| crystal | theory | remark | result | experiment |
|---|---|---|---|---|
| monolayer ZrNCl on Pd(111) | r2SCAN+rVV10 with HSE06 band edges | this method failed a lab check: a barrier's change between two contacts, against spectra | n-SBH 0.207 eV; p-SBH 2.675 eV | - |
| Pt<sub>3</sub>In contact on SiGe (110) | r2SCAN with HSE06 band edges | this method failed its lab check | n-SBH 0.82 eV; p-SBH 0.22 eV | - |
| palladium monosilicide contact on silicon (111), with As segregation | r2SCAN with HSE06 band edges | this method failed its lab check | n-SBH 0.70 eV; p-SBH 0.42 eV | - |
| titanium silicon carbide (0001) on cuprous oxide (111) | r2SCAN+rVV10 with HSE06 band edges | this method failed a lab check: a barrier's change between two metals on one substrate | n-SBH 0.62 eV; p-SBH 1.33 eV | - |
| a-Sc<sub>0.7</sub>Hf<sub>0.3</sub>O<sub>1.65</sub> deposited on tungsten disulfide monolayer | r2SCAN with hybrid band edges | a learned potential made the glass; this method failed its lab check | conduction band discontinuity (Sc<sub>0.7</sub>Hf<sub>0.3</sub>O<sub>1.65</sub> relative to WS<sub>2</sub>) 2.224 eV; valence band discontinuity (hole barrier) 1.654 eV | - |
| I4/mmm WSi2(001) on Pm-3m PbTiO3(100) | r2SCAN+rVV10 with HSE06 band edges | this method failed a lab check: a barrier's change between two metals on one substrate | n-SBH 0.14 eV; p-SBH 2.57 eV | - |
| interface between ruthenium aluminide (110) and cadmium fluoride (111) | r2SCAN+rVV10 with HSE06 band edges | - | n-SBH 0.35 eV | - |
| thulium contact on 3C-SiC (110) | r2SCAN with HSE06 band edges | this method failed its lab check; 4f levels left out | n-SBH 0.59 eV; p-SBH 1.63 eV | - |
| indium monoselenide monolayer contacted by nickel disilicide (111) | r2SCAN+rVV10 with HSE06 band edges | this method failed a lab check: a barrier's change between two contacts, against spectra | n-SBH 0.50 eV; p-SBH 1.912 eV | - |
| copper contact on diamond (001) | r2SCAN with HSE06 band edges | this method failed its lab check | n-SBH 4.17 eV; p-SBH 1.13 eV | Cu on C (diamond): Schottky barrier for holes = 1.5 eV (film, (100) face, 298 to 973 K, B-doped about 1e17 cm-3, I-V thermionic emission fit) |
| ScCo contact on gallium antimonide (001) | r2SCAN with HSE06 band edges | this method failed its lab check | n-SBH 0.17 eV; p-SBH 0.36 eV | - |
| ScB2 on BeTe(001) | r2SCAN with HSE06 band edges | this method failed its lab check | n-SBH 0.70 eV; p-SBH 1.71 eV | - |